When the Cd(Ge) defect in germanium (Ge) (in the q = -2 charge state) is calculated with r²SCAN, the displacement of Cd from the lattice site is 0.00 Å.